Computed values

* interfacial sulfur impurity on silicon lattice sites, Ti5Si3(0001) on Si(111), 1.95×10¹⁴ per cm²: r²SCAN (remark: another sort of site lies lower; a lone dopant may differ; an idealized interface; this method failed its lab check) electron SBH 0.46 eV, Φ_Bp 0.32 eV
* interface between Hf3Rh5 and BeTe(001): r²SCAN with HSE06 band edges (remark: this method failed its lab check) n-type Schottky barrier 2.31 eV, p-type Schottky barrier 0.09 eV
* LiZn(110)/cubic CuI(110) interface: r²SCAN+rVV10 d_min (film–substrate) 2.40 Å, interface dipole -0.22 eV
* WS2/WSe2 bilayer: r²SCAN+rVV10 with HSE06 band edges (remark: this method failed a lab check: barrier for holes) valence band offset ΔE_v (positive if lower in WS2) 0.603 eV
* Zr(10-11)/YPO4(110) interface: r²SCAN+rVV10 (remark: this method failed a lab check: work of separation) work per unit area to separate the interface into two free surfaces 1.48 J/m2
* AlAs/GaAs, pseudomorphic on Al0.125Ga0.875As(001): HSE06 with spin–orbit coupling conduction band offset ΔE_c (positive if lower in AlAs) -0.085 eV, valence band offset ΔE_v (positive if lower in GaAs) -0.589 eV, calculated band gap E_g of AlAs 1.974 eV, calculated band gap E_g of GaAs 1.300 eV [lab value: the interface of AlAs with GaAs: valence band offset 0.53 eV (GaAs's edge is the higher, difference of averaged experimental offsets); the interface of GaAs with AlAs: conduction band offset 0.29 eV (AlAs's edge is the higher, 300 K)]
* PdGa(110)/CuInTe2(110) interface: r²SCAN+rVV10 (remark: this method failed a lab check: work of separation) work per unit area to separate the interface into two free surfaces 1.30 J/m2
* LaInO3/BiGa0.25In0.75O3 on BiGa0.25In0.75O3(001): a dielectric-dependent hybrid with spin–orbit coupling (remark: this method failed a lab check: barrier for electrons) conduction band offset ΔE_c (positive if lower in LaInO3) -0.776 eV
* Cr5B3(001)/tetragonal ZrO2(100) interface: r²SCAN+rVV10 d_min (film–substrate) 1.98 Å, interface dipole 1.59 eV
* interface between PdCu and O-terminated diamond(100): r²SCAN with HSE06 band edges (remark: this method failed its lab check) n-type Schottky barrier 2.08 eV, p-type Schottky barrier 3.21 eV
* F-43m LiZnN(110) on F-43m ScNiBi(110): r²SCAN+rVV10 work per unit area to separate the interface into two free surfaces 1.68 J/m2, d_min (film–substrate) 1.98 Å, interface dipole -0.84 eV
* Fm-3m CrN(100) on I-42d CuInTe2(103): r²SCAN+rVV10 with HSE06 band edges valence band offset ΔE_v (positive if lower in CuInTe2) -0.72 eV, conduction band offset ΔE_c (positive if lower in CuInTe2) 0.07 eV